- interstitial F at the coincidence interface of Si-terminated CoSi2(111) with Ru(0001), one solute atom per 0.86 nm², matched at 7:13 surface cells, rotated by 5.2°, Ru strained by 2% and 2%: RPBE (remark: not checked against measurements; an idealized interface, with no sites tried inside the Ru) segregation energy from its most stable form, which pushes one Co off its site into an interstice, in bulk CoSi2 (negative if bound) (most stable site) -0.51 eV